First-principles data

At the GGA-PBE level, antiperovskite Sc3InN (Pm-3m) (-3% biaxial strain in the (001) plane) shows an electronic DOS in a window of about ±0.2 eV centered on the Fermi energy of 0.448 states/eV per atom, an elastic strain energy of 26.21 meV atom⁻¹ and an average in-plane stress (tensile positive) of -8.384 GPa.